First-principles data

orthorhombic LaZnAl in Imm2 (-1% biaxial strain in the (001) plane) was studied in HSE06 hybrid DFT, where its N(E) within ~0.2 eV of E_F equals 0.385 states/eV per atom, its total energy per atom referenced to zero strain equals 1.924 meV atom⁻¹ and its average in-plane stress (σ_xx + σ_yy)/2 (tensile > 0) equals -1.261 GPa.

Within HSE06 hybrid DFT, hexagonal Sc₄InAl in P6̄m2 is found to have a N(E) within ~0.2 eV of E_F of 0.967 states/eV per atom, a Voigt–Reuss–Hill shear modulus of 42.25 GPa, a Hill Young's modulus E_H of 106.3 GPa, a c11 of 128.2 GPa, a c12 of 70.92 GPa and a c13 of 28.80 GPa.

trigonal Zn₂InSb₂ in P3̄m1 was studied in r²SCAN+SOC, where its N(E) within ~0.2 eV of E_F equals 0.313 states/eV per atom.

Within BLYP, tetragonal Mg₃Rh₄Al in P4/mmm is found to have a N(E) within ~0.2 eV of E_F of 0.421 states/eV per atom.

hexagonal barium silicide in P6/mmm (-0.5% uniaxial strain along [11-20]) was studied in r2SCAN meta-GGA, where its N(E) within ~0.2 eV of E_F equals 0.583 states/eV per atom, its mean Fermi speed equals 5.864 10⁵ m/s, its total energy per atom referenced to zero strain equals 0.056 meV atom⁻¹ and its tension-positive uniaxial stress equals -0.169 GPa.

Sr2MnO2Cl2 in I4/mmm (+0.8% uniaxial strain along [001]) was studied in PBEsol+SOC, where its N(E) within ~0.2 eV of E_F equals 0.303 states/eV per atom, its highest spin moment of any atom equals 4.075 μB and its maximum absolute site-resolved orbital moment m_orb equals 0.008 μB.

tetragonal Ta₅Rh in P4/mmm (+2% biaxial strain in the (001) plane) was studied in WC, where its N(E) within ~0.2 eV of E_F equals 0.799 states/eV per atom, its total energy per atom referenced to zero strain equals 12.86 meV atom⁻¹ and its average in-plane stress (σ_xx + σ_yy)/2 (tensile > 0) equals 5.992 GPa.

tetragonal Cd₂NF in I4₁/amd was studied in GGA-PBEsol, where its N(E) within ~0.2 eV of E_F equals 0.099 states/eV per atom.

Within BLYP, tetragonal Hf₄WCr in P4/mmm is found to have a N(E) within ~0.2 eV of E_F of 1.596 states/eV per atom, a spin polarization near E_F of -16.20 % and a highest spin moment of any atom of 1.443 μB.

Within GAM, hcp gold in P6₃/mmc (started as hcp) is found to have a N(E) within ~0.2 eV of E_F of 0.292 states/eV per atom, a mean Fermi speed of 13.54 10⁵ m/s, a Drude ħω_p (rms average over x, y and z) of 8.740 eV, an unscreened plasma energy in the basal plane of 8.784 eV, an intraband plasma frequency ω_p (E ∥ c) of 8.652 eV and an orientationally averaged ρλ figure of merit of 8.911 10⁻¹⁶ Ω m². When Au (Fm-3m) is measured, the plasma energy is 8.6 eV (Drude model), the plasma energy is 8.9 eV (Drude fit with constant interband permittivity) and the plasma energy is 9.1 eV (Drude plasma energy).

Within r2SCAN meta-GGA, tetragonal TiGa₂Al in I4̄m2 (on the lattice of ZrGa2Al) is found to have a N(E) within ~0.2 eV of E_F of 0.372 states/eV per atom, a mean Fermi speed of 5.679 10⁵ m/s, a Drude ħω_p (rms average over x, y and z) of 4.464 eV, an unscreened plasma energy in the basal plane of 4.637 eV, an intraband plasma frequency ω_p (E ∥ c) of 4.096 eV and an orientationally averaged ρλ figure of merit of 15.43 10⁻¹⁶ Ω m².

CaLaSe2 in P4/mmm was studied in revTPSS, where its N(E) within ~0.2 eV of E_F equals 0.330 states/eV per atom and its mean Fermi speed equals 7.120 10⁵ m/s.

TiWPtAl3 in Amm2 (-3% uniaxial strain along [010], other dimensions held) was studied in HSE06 hybrid DFT, where its N(E) within ~0.2 eV of E_F equals 0.187 states/eV per atom, its total energy per atom referenced to zero strain equals 11.35 meV atom⁻¹ and its tension-positive uniaxial stress equals -8.473 GPa.

orthorhombic Ti₂NbCuAl₄ in Pmmm was studied in r2SCAN meta-GGA, where its N(E) within ~0.2 eV of E_F equals 0.468 states/eV per atom.

orthorhombic Zr₂PtPd in Cmmm was studied in HSE06 hybrid DFT, where its N(E) within ~0.2 eV of E_F equals 0.830 states/eV per atom and its mean Fermi speed equals 4.958 10⁵ m/s.

Within PBEsol+SOC, orthorhombic Sr₂Fe₃O₅ in Cmmm is found to have a N(E) within ~0.2 eV of E_F of 0.588 states/eV per atom, a highest spin moment of any atom of 3.062 μB and a maximum absolute site-resolved orbital moment m_orb of 0.037 μB.

Within DFT-LDA, cubic TiCu₄Al in F4̄3m is found to have a N(E) within ~0.2 eV of E_F of 0.931 states/eV per atom.

trigonal Rh₃Ag₂Sb in P3̄m1 (+2.4% biaxial strain in the (0001) plane) was studied in r²SCAN+SOC, where its N(E) within ~0.2 eV of E_F equals 0.860 states/eV per atom, its total energy per atom referenced to zero strain equals 17.59 meV atom⁻¹ and its average in-plane stress (σ_xx + σ_yy)/2 (tensile > 0) equals 7.144 GPa.

trigonal Cu₂In₂Sb in P3̄m1 was studied in r²SCAN+rVV10, where its N(E) within ~0.2 eV of E_F equals 0.394 states/eV per atom.

Within SCAN, orthorhombic Na₂Pt₃Te₄ in Fmmm is found to have a N(E) within ~0.2 eV of E_F of 0.199 states/eV per atom.

Within GGA-PBEsol, rhombohedral Sr₂RuGa in R3m (at 4.5 GPa) is found to have a N(E) within ~0.2 eV of E_F of 0.863 states/eV per atom and a mean Fermi speed of 2.915 10⁵ m/s.

Within DFT-LDA, tetragonal Ba₂RuAgC in P4/mmm (remark: doubtful) is found to have a N(E) within ~0.2 eV of E_F of 0.591 states/eV per atom.

tetragonal Sc₄RhPd₃ in P4/mmm was studied in GGA-PBEsol (remark: doubtful), where its N(E) within ~0.2 eV of E_F equals 0.594 states/eV per atom.

trigonal ZrPt₂S₂Te₄ in P3m1 was studied in HSE06 hybrid DFT, where its N(E) within ~0.2 eV of E_F equals 0.235 states/eV per atom.